| compound | space group | case | method | result |
|---|---|---|---|---|
| Pb3SiGe2Sn2 | Fmm2, orthorhombic | - | PET-OMAD-S (machine-learned potential) | cell volume per atom 31.8 Å^3/atom |
| CdHgTe2 | P-4m2 | Ga substituting for Cd, 1 in 8 | PBEsol | calculated gap between the highest occupied and lowest unoccupied levels 0.000 eV |